{"compound": "In7N3P3As", "space_group": "No. 44", "method": "PET-OMAD-S (machine-learned potential)", "remark": "without LO-TO splitting", "top optical phonon [cm⁻¹]": 477}
{"compound": "Cd3Al2S5Se", "space_group": "No. 146", "method": "DFT-LDA", "remark": "doubtful: it includes the strain energy of another functional's geometry", "energy of formation [eV per atom]": -0.88}